Calculated properties

| crystal | space group | method | average plasma frequency [eV] |
|---|---|---|---|
| Mn2FeH2 | I4/mmm, no. 139 | r2SCAN, from the Fermi surface | 2.57 |